Crystal, System, Method, d_TS(S–C) of the bond cleaved in the reaction [angstrom], Lower bound on the magnitude of the imaginary vibrational frequency at the transition state [1/cm], Zero-point energy correction to the activation energy [eV]
clean tungsten (110) surface, "reaction C2H5S* → C2H5* + S* at a full inhibitor layer of diethyl disulfide (bound by Et2S2 → 2 C2H5S*; 2.7 per nm²), slab cell with a surface area of 1.48 nm²", r²SCAN+rVV10, 2.22, 331, -0.08